## VTaC2 (R-3m), +0.75% uniaxial strain along [0001]
GGA-PBE results
mean transverse strain: -0.170 %

## AuIn2 (R3m), -0.75% [0001] uniaxial strain
GGA-PBE results
mean transverse strain: 0.424 %

## ordered Mg0.25Zn0.75O (P3m1), +0.8% [1-100] uniaxial strain
DFT-LDA results
mean transverse strain: -0.302 %

## lonsdaleite Ge, -0.5% [11-20] uniaxial strain
GGA-PBEsol results
mean transverse strain: 0.104 %

## K2MoCl3Br3 (R3m), -2.25% [0001] uniaxial strain
GGA-PBE results
mean transverse strain: 0.684 %

## TlScF4 (P4/mmm), +3% [001] uniaxial strain
GGA-PBEsol results
mean transverse strain: -0.191 %

## Mo2S3Se (P3m1), -3% uniaxial strain along [1-100]
PBE+D3(BJ) results
mean transverse strain: 0.568 %

## HgZnSSe (R3m), -1.2% [0001] uniaxial strain
GGA-PBEsol results
mean transverse strain: 0.425 %

## La2Zn17 (R-3m), +2.25% [1-100] uniaxial strain
GGA-PBE results
mean transverse strain: -0.471 %

## Al4P2AsSb (P-42m), -2.4% uniaxial strain along [110]
GGA-PBE results
mean transverse strain: 0.583 %

## BaPbZr2O6 (P4/mmm), +1.5% uniaxial strain along [110]
GGA-PBEsol results
mean transverse strain: -0.415 %

## 21R-SiC (R3m), -1% uniaxial strain along [1-100]
GGA-PBEsol results
mean transverse strain: 0.157 %

## In3PSb2 (I4/mmm), -0.8% [001] uniaxial strain
GGA-PBE results
mean transverse strain: 0.226 %

## ScAlO3 (R32), +1% [0001] uniaxial strain
GGA-PBEsol results
mean transverse strain: -0.237 %

## Mn3PtO (P-4m2), -0.8% uniaxial strain along [110]
r²SCAN results
mean transverse strain: 0.254 %

## ordered MoSe1.5Te0.5 (P3m1), -1.2% [11-20] uniaxial strain
PBE+D3(BJ) results
mean transverse strain: 0.222 %

## Ga2AlN3 (P3m1), -1% [11-20] uniaxial strain
GGA-PBEsol results
mean transverse strain: 0.244 %

## Rb3Au3Sb2 (R-3m), -1.5% [0001] uniaxial strain
GGA-PBE results
mean transverse strain: 0.633 %

## GaAl2As3 (I-4m2), -1% uniaxial strain along [001]
GGA-PBEsol results
mean transverse strain: 0.333 %

## Li4Ag2ZnGe (R3m), +1.5% [0001] uniaxial strain
GGA-PBEsol results
mean transverse strain: -0.294 %

## CdSiMoO6 (P312), +3.6% [1-100] uniaxial strain
GGA-PBEsol results
mean transverse strain: -1.285 %

## CoFeNi2 (P4mm), -1% [001] uniaxial strain
GGA-PBE results
mean transverse strain: 0.352 %

## Mg2TiGeO6 (R3), -1.6% [0001] uniaxial strain
GGA-PBEsol results
mean transverse strain: 0.316 %

## ordered WSe0.25Te1.75 (P3m1), -1% [1-100] uniaxial strain
rev-vdW-DF2 results
mean transverse strain: 0.193 %